{"compound": "Ga₃Co₄Ni", "space_group": "P4/mmm", "method": "SOGGA11", "formation energy [eV/atom]": -0.1}